At the HISS level, Cr$_4$AuGeC$_2$ in P$\bar{6}$m2, No. 187 shows a density of states N(E) averaged over approximately E$_F$ ± 0.2 eV of 0.379 states/eV per atom. According to HSE12s, Ag$_2$IrBr$_6$ (silver iridium bromide) in Fm$\bar{3}$m, No. 225 has a density of states N(E) averaged over approximately E$_F$ ± 0.2 eV of 0.765 states/eV per atom. At the DFT (r2SCAN) level, Hg$_3$Zn$_5$S$_5$Se$_3$ in P3m1, No. 156 shows a formation energy from the elements of -0.62 eV per atom. At the r2SCAN+D3(BJ) level, Mo2Re2SSe7 in Cm (+1.6% uniaxial strain along [001]) shows a maximum first-shell bond length around sulfur of 2.386 Å and an average transverse strain of -0.423 %. According to hybrid DFT (HSE06), LaZnGe in P63/mmc has an average volume per atom of 23.3 Å^3/atom. According to hybrid DFT (HSE06), LaYFe$_2$CSi$_2$ in Cm, No. 8 (-1.2% uniaxial strain along [010]) has a density of states N(E) averaged over approximately E$_F$ ± 0.2 eV of 0.248 states/eV per atom, a strain-induced change in total energy of 1.629 meV atom⁻¹ and an applied uniaxial stress (σ > 0 for tension) of -2.668 GPa. According to BEEF-vdW, Nb$_8$Co$_4$SnSb$_3$ (niobium cobalt tin antimonide) in Cm, No. 8 (-2.4% biaxial strain in the (100) plane) has a density of states N(E) averaged over approximately E$_F$ ± 0.4 eV of 0.928 states/eV per atom. At the PET-MAD-S 1.6 (machine-learned potential) level, Fr$_2$NiF$_6$ (francium nickel fluoride) in Fm$\bar{3}$m, No. 225 shows a bulk elastic modulus of 30 GPa. At the PET-MAD-S 1.6 (machine-learned potential) level, PbHg$_3$Te$_4$ (lead mercury telluride) in Amm2, No. 38 (Imm2 order) (remark: doubtful: a label or description may not fit the structure that was computed) shows a formation energy from the elements of -0.21 eV per atom. At the DFT (r2SCAN) level, BaCa$_2$InO$_4$F in I4/mcm, No. 140 (on the lattice of BaCa2GaO4F) shows a directional harmonic mean hole mass ⟨1/m$_h$*⟩⁻¹ of 1.073 m_0. At the rev-vdW-DF2 level, Ge$_3$SSe$_3$Te$_2$ in P3m1, No. 156 shows an average volume per atom of 23.8 Å^3/atom. At the DFT (r2SCAN) level, intermetallic Fe$_2$Co$_7$Pt$_3$ in Cm, No. 8 (-3% biaxial strain in the (001) plane) shows a net magnetic moment μ of 1.62 μB per atom. At the DFT-PBEsol level, Mg5Zr3 in I4/mmm (-1.5% biaxial strain in the (001) plane) shows an average volume per atom of 21.3 Å^3/atom. At the r2SCAN+rVV10 level, Ti$_2$TaV$_3$C$_4$ (titanium tantalum vanadium carbide) in P$\bar{3}$m1, No. 164 (at 4 GPa) shows a density of states N(E) averaged over approximately E$_F$ ± 0.2 eV of 0.441 states/eV per atom, a DOS spin polarization near E$_F$ of 17.34 % and a max. atomic spin moment m$_s$ of 0.802 μ_B. According to SevenNet-l3i5 (machine-learned potential), ZrTi2WC4 in C2/m (remark: without LO-TO splitting) has an ω$_{max}$(Γ) of 707 cm-1. According to HSE06+D3, C3Se8 in P-1 has an average volume per atom of 25.4 Å^3/atom. At the ωB97X level, C$_4$H$_{12}$F$_4$O$_2$Se$_2$Sn$_2$ in P$\bar{1}$, No. 2 shows a calculated lowest direct band-gap energy E$_{dir}$ of 9.637 eV. At the HSE06+D3(BJ) level, Sn$_4$TeS$_7$ in P3m1, No. 156 (+3% biaxial strain in the (0001) plane) shows an average electron effective mass of 0.46 m_0. According to hybrid DFT (HSE06), Zr$_4$N$_3$O in Cmmm, No. 65 has a density of states N(E) averaged over approximately E$_F$ ± 0.2 eV of 0.285 states/eV per atom. At the RPA@r2SCAN level, intermetallic BaAu$_5$ in P6/mmm, No. 191 shows a formation energy from the elements of -0.31 eV per atom. At the r2SCAN+rVV10 level, intermetallic Pt$_2$NiAg$_3$ in C2/m, No. 12 shows a density of states N(E) averaged over approximately E$_F$ ± 0.2 eV of 0.563 states/eV per atom. According to rigid-ion Morse (force field), BaSr$_3$Zr$_4$O$_{12}$ (barium strontium zirconium oxide) in P$\bar{4}$2m, No. 111 has an average volume per atom of 14.3 Å^3/atom. At the DFT-PBEsol level, ScMnRuGe2 in I-4m2 shows an average volume per atom of 16.0 Å^3/atom. According to mTASK, C$_{18}$H$_{10}$Cl$_2$O$_2$Te$_2$ in P2$_1$/c, No. 14 has a directional harmonic mean hole mass ⟨1/m$_h$*⟩⁻¹ of 4.034 m_0.